compound; symmetry; case; lab value; method; remark; result
Sr3Ga3Ge2TaO14; P321; -; -; DD-RSH-CAM with spin-orbit coupling; -; computed excess of the least direct gap over the band gap by DD-RSH-CAM 0.08 eV
Th3As3Te; R3c; (02-21) surface; -; r2SCAN; -; adsorption energy of whole NH3 in r2SCAN -1.16 eV
Ag14Sb12O37; P3; -; -; r2SCAN; -; energy of formation -1.06 eV per atom
Fe3NiPt2; C2/m; -; -; r2SCAN; -; net moment 1.76 μB per atom
SrO2 (strontium oxide); I4/mmm; (001) face; -; r2SCAN; -; "semilocal electron affinity 1.56 eV; semilocal ionisation energy 5.04 eV"
Sc3Zr4Ir4Cu3Sn3Sb4; C2; (001) surface; -; r2SCAN; may be polar; surface energy 1.73 J/m²
Pb5V3O13; P-1; -; -; r2SCAN+U; -; computed least direct gap 0.82 eV
TiMo2B2 (titanium molybdenum boride); P4/mbm; (100) face; -; r2SCAN; -; surface energy 3.57 J/m²
TiRh2Cu; P42/mmc; (113) surface; -; r2SCAN; -; work function 4.58 eV
Cu6Mg3Zn4Al4Se16; P1; -; -; r2SCAN; -; "density 4.71 g/cm³; energy above competing phases 34 meV/atom; cohesive energy 3.52 eV/atom"
Ba2Ge3SiO10; C2/m; -; -; HSE06; -; net moment 0.00 μB per atom
LiSn2O3(OH)3; Cm; (13-1) face; -; r2SCAN+rVV10; -; surface energy 1.02 J/m²
BiRuO5 (bismuth ruthenium oxide); P1; -; -; r2SCAN+rVV10; -; barrier to sliding 5.45 meV/Å²
ZnMnTe2; R3m; (11-20) surface; -; r2SCAN+rVV10; -; ionization potential 5.70 eV
WSeS; P-3m1; neutral vacant W site (Va_W); -; r2SCAN+rVV10; -; change of the net moment by a vacancy 0.00 μB
Ta4Ag3Al4C2; P-3m1; -; -; r2SCAN; -; net moment 0.00 μB per atom
ZnAl3GeN5; C2221; -; -; r2SCAN; -; net moment 0.00 μB per atom
GaZrTaO6 (gallium zirconium tantalum oxide); P321; -; -; r2SCAN; -; "shear modulus 97 GPa; Young's modulus 254 GPa"
A15 Ta; -; -; Ta (bcc, Im-3m): mean surface energy 2.9 J/m² (best value, extrapolated to 0 K); r2SCAN; -; "mean surface energy of the equilibrium shape 2.68 J/m²; flatness of the equilibrium shape 1; elongation of the equilibrium shape 1; sphericity of the equilibrium shape 0.98; formation energy of a 5 nm particle 0.395 eV per atom"
AgCuZnSnTe4; I-4; (123) surface; -; r2SCAN+rVV10; -; surface energy 0.49 J/m²
K2HgTiTe4; I-42m; -; -; r2SCAN+rVV10; -; net moment 0.00 μB per atom
MoB2O6; P-1; -; -; r2SCAN; -; "density 2.82 g/cm³; energy above competing phases 65 meV/atom; cohesive energy 6.16 eV/atom"
SrMo2O7 (strontium molybdenum oxide); P-1; -; -; r2SCAN; -; "density 4.61 g/cm³; energy above competing phases 21 meV/atom; cohesive energy 5.76 eV/atom"
Zn3As2O6; Pbam; -; -; PBEsol; -; net moment 0.00 μB per atom
VCoGe (vanadium cobalt germanide); Pnma; -; -; r2SCAN; -; "largest atomic moment 1.51 μB; magnetisation 0.00 T; size of the spin polarisation at Fermi level 0.00 %; lead of parallel spins over the best other order -36 meV per magnetic atom"
Pd6B; C2/c; -; -; r2SCAN; -; net moment 0.00 μB per atom
NbV3Re4; I4/mmm; (104) surface; -; r2SCAN; -; surface energy 3.54 J/m²
Zr4O6(OH)4·H2O; Cc; -; -; r2SCAN; -; net moment 0.00 μB per atom
Ba10CuB5N12; P4/mmm; -; -; r2SCAN; -; net moment 0.00 μB per atom
Ca7Mn8Si17O48; P1; -; -; r2SCAN+U; -; computed band gap 3.62 eV
Mg5Re2N8 (magnesium rhenium nitride); Pm; -; -; r2SCAN; -; net moment 0.00 μB per atom
BaCaPd4Si4 (barium calcium palladium silicide); P4/mmm; -; -; r2SCAN; -; energy of formation -0.74 eV per atom